r2SCAN+D4 run on ZnMoTeO6 in P21212, No. 18, (001) surface plane finished: ionization potential = 8.14 eV
r2SCAN run on Ta2BC in Cmcm finished: theoretical band gap = 0.00 eV
r2SCAN+rVV10 run on Ag2Hg2TiF18 (silver mercury titanium fluoride) in P-3, No. 147 finished: density = 5.30 g/cm³, cohesive energy = 2.90 eV/atom
r2SCAN run on Ti5Os2O2 in P4/mmm finished: volume = 12.7 Å³ per atom
r2SCAN run on Cs4TeO5 in I4, No. 79, (110) surface plane finished: ionization potential = 2.63 eV
PBEsol run on PtGe3O8 in P-421m, No. 113, (110) surface plane finished: work function = 7.05 eV
r2SCAN run on BaYHO2 in P4/mmm, No. 123 finished: density = 5.25 g/cm³, energy above competing phases = 107 meV/atom, cohesive energy = 5.43 eV/atom
r2SCAN run on HZO in Pc, No. 7 finished: volume = 11.3 Å³ per atom
r2SCAN run on Zr-Pt compound Zr3Pt in P42/nbc, No. 133, spin-paired calculation finished: density = 9.21 g/cm³, cohesive energy = 6.32 eV/atom, states at Fermi level = 0.928 per eV per atom
HSE06 run on Cu4Mg3TeO8 in R-3m, No. 166 finished: theoretical band gap = 1.56 eV
r2SCAN run on K2Zr4O3N3 in P-3m1 finished: shear modulus = 88 GPa, Young's modulus = 218 GPa
r2SCAN run on La3Si (lanthanum silicide) in Cmcm, No. 63, (010) surface plane finished: surface energy = 0.70 J/m²
r2SCAN run on Ti8N11 (titanium nitride) in C2/m, No. 12 finished: net magnetic moment = 0.00 μB per atom
r2SCANh run on Mg7Be8InS16 in P-4 finished: theoretical band gap = 1.31 eV
r2SCAN run on Zr4InC2 (zirconium indium carbide) in P63/mmc, No. 194, (10-11) surface plane finished: work function = 3.56 eV
r2SCAN run on TlSr2ScV2O10 in P-1, No. 2 finished: shear modulus = 38 GPa, Young's modulus = 99 GPa
r2SCAN+D4 run on orthorhombic bismuth(III) selenide finished: net magnetic moment = 0.00 μB per atom
r2SCAN+rVV10 run on BiHf3Si3BO16 in P-4m2, No. 115, (100) surface plane finished: surface energy = 1.25 J/m²
r2SCAN run on Ba3(BO3)P in P63/mmc, No. 194, (10-12) surface plane (remark: may be polar) finished: surface energy = 0.93 J/m²
r2SCAN+rVV10 run on LaCo2B2 (lanthanum cobalt boride) in I4/mmm, No. 139, (103) surface plane, spin-paired calculation finished: surface energy = 2.19 J/m²
r2SCAN run on PdAu9Ta12N10 in Pm finished: density = 16.41 g/cm³, energy above competing phases = 47 meV/atom, cohesive energy = 6.38 eV/atom, states at Fermi level = 0.13 per eV per atom
r2SCAN run on manganese mononitride in P-4m2, No. 115 finished: density = 6.01 g/cm³, cohesive energy = 4.05 eV/atom, states at Fermi level = 0.647 per eV per atom
r2SCAN+U run on Zn3RuW4O16 (zinc ruthenium tungsten oxide) in P2/c, No. 13 finished: volume = 11.0 Å³ per atom
r2SCAN+rVV10 run on RbSc4TiB8O2 in R-3m finished: shear modulus = 146 GPa, Young's modulus = 344 GPa